rev-vdW-DF2//r2SCAN+rVV10 predicts that the etch step (*O)3Si(OH) + H2O(g) + H2O(g) → (*O)2Si(OH)2 + *OH + H2O(g) (H2O breaking the Si-O back bond, with a second H2O as the proton's relay) on α-quartz SiO2(10-10) with 7.6 vicinal silanols per nm² (1.31 nm² cell) (remark: not checked against measurements) has an energy change on co-adsorbing the two unreacted molecules (negative means bound) of -1.21 eV, a ΔE_rxn with reactants and products at infinite separation of 1.78 eV, a ΔE_rxn (separated reactants → separated products, best site found) of -0.05 eV and a reaction energy from separated reactants to adsorbed products of 1.01 eV.
r2SCAN+rVV10 gives the etch step (*N)2(*NH)Si(OH) + HF(g) + NH3(g) → (*N)(*NH)SiF(OH) + *NH + NH3(g) (HF breaking the Si-N back bond (to *N), with NH3 as the proton's relay) on OH/NH-terminated β-Si3N4(0001) (6.0 OH/nm², 6.0 NH/nm²) (periodic slab with a lateral area of 1.50 nm²) (remark: not checked against measurements; a proton is already shared or passed in the adsorbed state; the surface is metastable, as it has a lower form) an energy change on co-adsorbing the two unreacted molecules (negative means bound) of -1.58 eV.